First-principles data

According to optB86b-vdW, TiCo2Al2 (space group No. 139) (at 2 GPa) has a mean atomic volume of 13.0 Å³ per atom. At the HSE06 hybrid DFT level, LaAu5F8 (space group No. 119) (on the lattice of LaAg5F8) shows a lowest ω_opt(Γ) (< 0 if imaginary) of -149.9 cm^-1. According to r2SCAN meta-GGA, InGaN2 (space group No. 8) has a polycrystalline longitudinal sound velocity of 6.359 km s⁻¹, a transverse wave speed cT in a polycrystalline solid of 3.440 km s⁻¹ and an elastic Debye temperature θD of 480.8 K. According to r2SCAN meta-GGA, AcSCl (space group F-43m) has a static k value of 11.9. According to DFT-LDA, Mo4VRu (space group No. 123) (on the lattice of Nb4VRu) has a DOS near EF (about ±0.2 eV) of 1.053 states/eV per atom. At the LAK level, GeCu3 (space group P63/mmc) shows a DOS near EF (about ±0.2 eV) of 0.273 states/eV per atom. At the r2SCAN meta-GGA level, Zn4S2SeTe (space group No. 156) shows a mean atomic volume of 22.5 Å³ per atom. According to N12, MgCd2STe2 (space group No. 156) has an elastic Debye temperature θD of 192.1 K. According to GGA-PBEsol, TiNbC2 (space group No. 166) has a ρλ perpendicular to the c-axis of 9.991 10⁻¹⁶ Ω m² and a bulk resistivity × MFP, c direction of 9.554 10⁻¹⁶ Ω m². According to PBEsol+U+D3(BJ)-ATM, vanadyl arsenate (space group No. 129) (on the lattice of VPO5) has a lowest ω_opt(Γ) (< 0 if imaginary) of -145.0 cm^-1. At the r2SCAN meta-GGA level, Mn2PtB2 (space group No. 65) shows a net magnetic moment μ of 1.38 μB/atom. At the TASK level, Ag3TeSe3Br (space group No. 160) shows a hole conductivity effective mass (directional harmonic mean) of 0.863 m_0. According to DFT-LDA, Ti4AlSnC2 (space group No. 187) has a theoretical E_gap of 0.00 eV. According to r2SCAN meta-GGA, BaCa4Zn (space group No. 123) has a mean atomic volume of 39.5 Å³ per atom. According to r2SCAN meta-GGA, Mg3BeSTe3 (space group No. 160) has a crystallographic density Dx of 3.704 g/cc, a mean nearest-neighbor separation of 2.429 angstrom, a lattice parameter along the a axis of 8.637 angstrom, a cell parameter along the c axis of 10.34 angstrom and a mean bond length between the Be site and its 4 nearest neighbours of 2.422 angstrom. According to r2SCAN meta-GGA, δ-hafnium nitride (+1.6% uniaxial strain along [111], other dimensions held) has an intrinsic resistivity at 300 K of 17.1 μΩ cm. In experiments on unstrained HfN (cubic, Fm-3m), the resistivity is 33 μΩ cm (298 K). At the GGA-PBEsol level, NbV2MoB4 (space group No. 38) shows an elastic Debye temperature θD of 861.2 K. At the rSCAN level, Ti4C3N (space group No. 123) shows a DOS near EF (about ±0.2 eV) of 0.226 states/eV per atom. At the PET-MAD-S 1.6 (machine-learned potential) level, Zn2Pb2BiAsSb2 (space group P1) shows a mean atomic volume of 31.8 Å³ per atom. According to HSE06 hybrid DFT, Cs2MgH4 (space group No. 139) has a lowest ω_opt(Γ) (< 0 if imaginary) of 60.63 cm^-1. At the GGA-PBEsol level, ScGa2AlN4 (space group Cmmm) (remark: without LO-TO splitting) shows a highest Γ-point phonon frequency of 682 cm^-1. According to PET-MAD-S 1.6 (machine-learned potential), HgCdSTe (space group R3m) has a ΔEf of -0.39 eV atom⁻¹. According to PET-OMAD-S (machine-learned potential), CsNaS (space group P63/mmc) has a polycrystalline shear modulus in the Voigt-Reuss-Hill approximation of 12.16 GPa, a VRH-averaged elastic modulus E of 30.47 GPa, a second-order elastic constant C11 of 44.69 GPa, a second-order elastic constant C12 of 17.86 GPa, a second-order elastic constant C13 of 12.20 GPa and a second-order elastic constant C33 of 23.34 GPa. According to LAK, Zr3MoRu2 (space group No. 123) has a DOS near EF (about ±0.2 eV) of 0.653 states/eV per atom.